Task: estimate the r²SCAN result for V2FeRu3 (No. 123).
Answer: L* value 83, CIE a* -1, CIE 1976 b* coordinate -1 and C* (CIELAB color) 1

Q: What does r²SCAN give for LaZrGe3 (P63/mmc)?
A: The L* value is 76, the CIE a* is 1, the CIE 1976 b* coordinate is 0.00 and the C* (CIELAB color) is 1.

Task: estimate the r²SCAN result for ScHf3Al8 (No. 156).
Answer: L* value 80, CIE a* -1, CIE 1976 b* coordinate 1 and C* (CIELAB color) 2

Task: estimate the r²SCAN result for Zr6Sn2P (No. 189).
Answer: L* value 76, CIE a* 7, CIE 1976 b* coordinate 7 and C* (CIELAB color) 10

Q: What does r²SCAN give for LiY6Al5 (No. 65)?
A: The L* value is 81, the CIE a* is 0.00, the CIE 1976 b* coordinate is 3 and the C* (CIELAB color) is 3.

Q: What does r²SCAN give for Ta2ReBe2 (No. 127)?
A: The L* value is 78, the CIE a* is 0.00, the CIE 1976 b* coordinate is 2 and the C* (CIELAB color) is 2.

Q: What does r²SCAN give for Ta3GaN (Cmcm)?
A: The L* value is 79, the CIE a* is -1, the CIE 1976 b* coordinate is 3 and the C* (CIELAB color) is 3.

Q: What does r²SCAN give for face-centered cubic Rh?
A: The L* value is 93, the CIE a* is 0.00, the CIE 1976 b* coordinate is 4 and the C* (CIELAB color) is 4.

Q: What does r²SCAN give for LiAc2Pt4Si3 (No. 115)?
A: The L* value is 75, the CIE a* is -1, the CIE 1976 b* coordinate is 11 and the C* (CIELAB color) is 11.

Q: What does r²SCAN give for CuAg3Zn4 (No. 123)?
A: The L* value is 85, the CIE a* is 5, the CIE 1976 b* coordinate is 8 and the C* (CIELAB color) is 10.

Task: estimate the r²SCAN result for Sc4Zr3TaN8 (No. 166).
Answer: L* value 88, CIE a* -9, CIE 1976 b* coordinate 79 and C* (CIELAB color) 80

Task: estimate the r²SCAN result for LaCu2Ge2 (P4/nmm).
Answer: L* value 76, CIE a* 0.00, CIE 1976 b* coordinate 0.00 and C* (CIELAB color) 0.00

Task: estimate the r²SCAN result for YInSn2 (No. 139).
Answer: L* value 89, CIE a* -1, CIE 1976 b* coordinate 2 and C* (CIELAB color) 2

Task: estimate the r²SCAN result for Zr2Pt3 (No. 63).
Answer: L* value 70, CIE a* 0.00, CIE 1976 b* coordinate -1 and C* (CIELAB color) 1

Task: estimate the r2SCAN+rVV10 result for BiSb (No. 51).
Answer: L* value 91, CIE a* -2, CIE 1976 b* coordinate 1 and C* (CIELAB color) 2

Task: estimate the r²SCAN result for SrPd2Zn3 (Cmcm).
Answer: L* value 82, CIE a* -1, CIE 1976 b* coordinate 4 and C* (CIELAB color) 4